Simulation summary

| formula | space group | case | theory | remark | IP [eV] | observed |
|---|---|---|---|---|---|---|
| O₂Sn | I4̄2d | (110)-oriented surface, 8.3 Å film | r2SCAN meta-GGA | - | 8.43 | O2Sn (P42/mnm): ionisation energy 8.6 eV |
| GeSi₅ | Imm2 | (100)-oriented surface, 3.9 Å film, hydrogen-capped | PBE0@PBE | - | 5.84 | - |
| Al₂GaP₃ | P3m1 | (112̄0)-oriented surface, 9.7 Å film | WC | - | 5.60 | - |
| ordered Mg₀.₄Cd₀.₆Te | R3m | (112̄0)-oriented surface, 6.9 Å film | DFT (PBEsol) | - | 5.43 | - |
| beta-PtI2 | P21/c | (010) surface, 17.0 Å film | HSE06 hybrid DFT | - | 6.08 | - |
| ordered Mg₀.₅Zn₀.₅O | P3m1 | (112̄0)-oriented surface, 8.2 Å film | PW91 | - | 5.74 | - |
| NaLi2H3 | P-3m1 | (10-10) surface, 7.9 Å film | HSE06@PBE | - | 4.24 | - |
| ordered SnS₀.₅Te₀.₅ | Cm | (010)-oriented surface, 8.5 Å film | DFT (PBE) | - | 4.50 | - |
| SnS2 | I-42d | (110) surface, 8.7 Å film | r²SCAN+rVV10 | - | 6.66 | SnS2 (P-3m1): ionisation energy 6.44 eV (single crystal, 300 K, slight surface contamination, possible band bending, XPS) |
| W2Se3S | Cm | sheet, 2 layers | r²SCAN+D3(BJ) | doubtful | 5.19 | - |
| AlInS₃ | P6₃/mmc | (101̄0)-oriented surface, 6.8 Å film | DFT-LDA | - | 6.06 | - |
| ordered SnS₁.₅Se₀.₅ | Pm | 2D form, 3 layers | DFT-LDA | doubtful | 6.22 | - |
| ordered In₀.₅Ga₀.₅N | P3m1 | (112̄0)-oriented surface, 6.6 Å film | HSE06@PBE | - | 6.10 | - |
| Bi₄SSeTe₄ | C2/m | 2D form, 2 layers | PBE+D3(BJ) | - | 5.09 | - |
| AgS₃Ta | Cmcm | (110)-oriented surface, 9.7 Å film | r2SCAN meta-GGA | - | 5.59 | - |
| ordered Sn₀.₅Ge₀.₅Te | Cm | (010)-oriented surface, 6.4 Å film | LAK | - | 4.44 | - |
| ClKO₄ | - | film with its surfaces parallel to the (001) planes, about 7 Å thick | DFT (PBE) | - | 7.44 | - |
| CaSb₂Zn₂ | P3̄m1 | (101̄1)-oriented surface, 3.5 Å film | DFT (PBE) | - | 4.30 | - |
| O₃SiZn | C2/m | (100)-oriented surface, 5.0 Å film | DFT (PBE) | - | 6.52 | - |
| cooperite (PtS) | - | (101)-oriented surface, 12.1 Å film | HSE06@PBE | - | 6.14 | - |
| ordered In₀.₇₅Ga₀.₂₅As | Cm | (010)-oriented surface, 8.5 Å film | DFT (PBEsol) | - | 4.94 | - |
| α-quartz O₂Si | P3₂21 | (0001)-oriented surface, 9.1 Å film | r2SCAN meta-GGA | - | 8.70 | O2Si (amorphous): ionisation energy 9.4 eV |
| cubic ClCsO₄ | - | (110)-oriented surface, 8.6 Å film | PBE+D3(BJ) | doubtful: the cell's symmetry or starting geometry may have kept it from a lower structure | 6.49 | - |
| SiGe | Pmma | (100) surface, 9.9 Å film, hydrogen-capped | DFT-LDA | - | 4.62 | - |
| ordered CdS₀.₅Se₀.₅ | P3m1 | (112̄0)-oriented surface, 4.3 Å film | PBEsol+D3(BJ) | - | 6.06 | - |
| ordered Cs₀.₅Rb₀.₅O | Imm2 | (100)-oriented surface, 6.3 Å film | r2SCAN meta-GGA | - | 2.00 | - |
| GaN₃Sc₂ | Cmc2₁ | (100)-oriented surface, 5.4 Å film | DFT (PBEsol) | - | 3.16 | - |
| AsGa₂N | R3m | (112̄0)-oriented surface, 5.4 Å film | r2SCAN meta-GGA | - | 5.13 | - |
| ordered In₀.₅Al₀.₅N | P3m1 | (112̄0)-oriented surface, 6.6 Å film | DFT (PBE) | - | 5.44 | - |
| Al₂As₃In₂P | Cm | (010)-oriented surface, 4.1 Å film | PBE0@PBE | - | 6.18 | - |
| anatase O₂Ti | I4₁/amd | (110)-oriented surface, 6.7 Å film | DFT (PBEsol) | - | 6.54 | O2Ti (anatase, I41/amd): ionisation energy 7.3 eV (valence band maximum relative to vacuum) |
| SrAl2Si2 | P-3m1 | (11-20) surface, 12.5 Å film | PBE+D3 | - | 3.53 | - |